Simulation summary

trigonal LiO4RbW [P31c] by HSE06 => theoretical direct band gap 6.219 eV